DFT results

[r2SCAN meta-GGA] amorphous Ga2O3, O atom (bonded to 3 Ga; 3.24 Å from the defect) at an O vacancy (charge 0; the missing O was bonded to 3 Ga; nearest metals Ga at 1.4 Å, Ga at 1.5 Å, Ga at 2.3 Å, Ga at 3.3 Å and Ga at 3.3 Å) (remark: such values missed their lab check; a learned potential made the glass): quadrupole coupling C_Q of ¹⁷O = 5.39 MHz, field-gradient asymmetry η = 0.62
[r2SCAN meta-GGA] amorphous InZnO_x (In/Zn = 5/1), O atom (bonded to 3 In at 2.09 to 2.13 Å) (the lower in coupling of 2 such), non-defective cell, melt-quench realization 6 (remark: such values missed their lab check; a learned potential made the glass): quadrupole coupling C_Q of ¹⁷O = 3.52 MHz, field-gradient asymmetry η = 0.64
[LAK on r²SCAN geometries] amorphous GaZnO_x (Ga/Zn = 1/5), O atom (bonded to 1 Ga and 2 Zn; to 1 Ga and 3 Zn without the defect; 2.64 Å from the defect) at an O vacancy (charge +2; the missing O was bonded to 1 Ga and 3 Zn; nearest metals Ga at 2.0 Å, Zn at 2.1 Å, Zn at 2.6 Å, Zn at 2.7 Å and Ga at 3.2 Å) (remark: such values missed their lab check; a learned potential made the glass): quadrupole coupling C_Q of ¹⁷O = 4.98 MHz
[LAK on r²SCAN geometries] amorphous GaZnO_x (Ga/Zn = 1/1), O atom (bonded to 2 Ga and 2 Zn; 2.60 Å from the defect) at an O vacancy with one H 2.2 Å away (charge -1; as H on metal; the missing O was bonded to 1 Ga and 3 Zn; the metals nearest to the vacant site are Zn at 1.5 Å, Zn at 1.9 Å, Zn at 2.1 Å, Ga at 2.3 Å and Ga at 3.4 Å) (remark: such values missed their lab check; a learned potential made the glass; the structure isn't a minimum in HSE06; metals trap two of the electrons): quadrupole coupling C_Q of ¹⁷O = -2.30 MHz
[HSE06 on r²SCAN geometries] a-InGaZnO (In:Ga:Zn = 2:1:3), O atom (bonded to 1 Ga and 3 Zn; 2.73 Å from the defect) at interstitial H (charge +1; as a hydroxyl; nearest metals Zn at 2.4 Å, Ga at 2.4 Å, In at 2.4 Å, Zn at 2.6 Å and In at 2.7 Å) (remark: such values missed their lab check; a learned potential made the glass; includes a lasting rearrangement of the glass): quadrupole coupling C_Q of ¹⁷O = 2.54 MHz
[HSE06 on r²SCAN geometries] a-InGaZnO (In:Ga:Zn = 1:1:4), O atom (bonded to 4 Zn; 2.53 Å from the defect) at an O vacancy with one H 4.2 Å away (charge -1; as H on metal; the missing O was bonded to 4 Zn; the metals nearest to the vacant site are Zn at 1.5 Å, Zn at 1.7 Å, In at 2.1 Å, Zn at 2.7 Å and Zn at 3.3 Å) (remark: such values missed their lab check; a learned potential made the glass; it may ionize in a larger cell; metals trap two of the electrons, and in HSE06 such forms are almost never as stable as charge +1): quadrupole coupling C_Q of ¹⁷O = -1.28 MHz
[LAK on r²SCAN geometries] amorphous InZnO_x (In/Zn = 1/2), O atom (bonded to 1 In and 2 Zn; to 1 In and 3 Zn without the defect; 2.81 Å from the defect) at an O vacancy holding one H (charge +1; as H on metal; the missing O was bonded to 1 In and 3 Zn; nearest metals Zn at 1.9 Å, Zn at 2.0 Å, In at 2.3 Å, Zn at 2.6 Å and Zn at 3.4 Å) (remark: such values missed their lab check; a learned potential made the glass): quadrupole coupling C_Q of ¹⁷O = -1.53 MHz
[LAK on r²SCAN geometries] amorphous In-Ga oxide (In:Ga = 1:1), O atom (bonded to 3 In and 1 Ga; 3.91 Å from the defect) at an O vacancy holding two H (charge +2; as one H on metal and a hydroxyl; the missing O was bonded to 2 In and 2 Ga; nearest metals Ga at 2.0 Å, In at 2.3 Å, Ga at 2.3 Å, In at 3.0 Å and In at 3.3 Å) (remark: such values missed their lab check; a learned potential made the glass): quadrupole coupling C_Q of ¹⁷O = -2.42 MHz
[HSE06 on r²SCAN geometries] a-InGaZnO (In:Ga:Zn = 4:1:1), O atom (bonded to 2 In, 1 Ga and 1 Zn at 1.97 to 2.20 Å), non-defective cell, melt-quench realization 5 (remark: such values missed their lab check; a learned potential made the glass): quadrupole coupling C_Q of ¹⁷O = 2.82 MHz
[LAK on r²SCAN geometries] amorphous InGaO_x (In/Ga = 3/1), O atom (bonded to 3 In; 3.38 Å from the defect) at an O vacancy (charge +2; the missing O was bonded to 3 In; nearest metals In at 2.4 Å, In at 2.6 Å, In at 2.8 Å, In at 2.8 Å and Ga at 2.9 Å) (remark: such values missed their lab check; a learned potential made the glass): quadrupole coupling C_Q of ¹⁷O = 4.16 MHz
[r2SCAN meta-GGA] a-InGaZnO (In:Ga:Zn = 2:1:2), O atom (bonded to 1 In, 1 Ga and 1 Zn; to 2 In, 1 Ga and 1 Zn without the defect; 2.43 Å from the defect) at an O vacancy holding two H (charge +2; as one H on metal and a hydroxyl; the missing O was bonded to 2 In and 1 Zn; nearest metals In at 1.8 Å, Zn at 2.5 Å, Zn at 2.7 Å, In at 2.8 Å and Zn at 3.2 Å) (remark: such values missed their lab check; a learned potential made the glass; the structure isn't a minimum in HSE06; includes a lasting rearrangement of the glass): quadrupole coupling C_Q of ¹⁷O = 4.50 MHz, field-gradient asymmetry η = 0.66
[LAK on r²SCAN geometries] amorphous GaZnO_x (Ga/Zn = 1/2), O atom (bonded to 1 Ga and 3 Zn; 3.42 Å from the defect) at an O vacancy (charge +2; the missing O was bonded to 4 Zn; nearest metals Zn at 2.4 Å, Zn at 2.5 Å, Zn at 2.7 Å, Zn at 2.8 Å and Zn at 3.2 Å) (remark: such values missed their lab check; a learned potential made the glass): quadrupole coupling C_Q of ¹⁷O = 3.00 MHz